First-principles data

According to r2SCAN+SOC, a Ga substitutional on As (8-fold site) in niobium diarsenide (NbAs2) (space group No. 12) (1 out of 24) (remark: doubtful: it includes the strain energy of another functional's geometry) has a substitutional energy of 1.7 eV.

At the MS0 level, a P substitutional on Se (site 3 of 4) in Cd2HgSe2Te (space group No. 8) (1 out of 12) (remark: doubtful: it includes the strain energy of another functional's geometry) shows a substitutional energy of 1.8 eV.

At the DFT-r2SCAN level, Sr substituting for Lu in LuCuO2 (space group P63/mmc) (1 in 8) shows a substitutional energy of 3.5 eV.

At the DFT-r2SCAN level, Pt substituting for Cu in Ca3Cu4Ga4 (space group I-43m) (1 in 16) shows a substitutional energy of -1.6 eV.

At the r2SCAN-L level, a Pb substitutional on Al in intermetallic ThNiAl (space group No. 157) (1 out of 9) (remark: doubtful: it includes the strain energy of another functional's geometry) shows a substitutional energy of 0.8 eV.

At the DFT-r2SCAN level, a Tl substitutional on Al (next to 10 Al and 2 Si) in aluminum silicide (Al8Si) (space group No. 139) (1 out of 64) shows a substitutional energy of 1.7 eV.

At the DFT-HSE06 level, a Cu substitutional on Ni in rutile-type nickelous fluoride (1 out of 8) (remark: doubtful: it includes the strain energy of another functional's geometry) shows a substitutional energy of 2.1 eV.

According to optB88-vdW, an Ir substitutional on Pt (next to 6 Pt and 6 Rh) in intermetallic Rh5Pt7 (space group No. 12) (1 out of 21) (remark: doubtful: it includes the strain energy of another functional's geometry) has a substitutional energy of 0.1 eV.

At the DFT-HSE06 level, O substituting for N (site 3 of 7) in Y2Sc3In2N7 (space group R3m) (1 in 21) (remark: doubtful: it includes the strain energy of another functional's geometry) shows a substitutional energy of -2.7 eV.

At the optB88-vdW level, a Ge substitutional on Ga (site 3 of 3) in intermetallic Ba2Pt3PdGa4 (space group No. 21) (1 out of 12) (remark: doubtful: it includes the strain energy of another functional's geometry) shows a substitutional energy of 0.3 eV.

At the DFT-r2SCAN level, an In substitutional on Zn (site 1 of 2) in ordered ZnSn0.5Ge0.5N2 (space group No. 82) (1 out of 8) shows a substitutional energy of 1.5 eV.

At the rVV10 level, a vanadium substitutional on Sn (site 2 of 2) in hafnium niobium tin sulfide (HfNbSn2S8) (space group No. 156) (1 out of 6) shows a substitutional energy of -1.1 eV.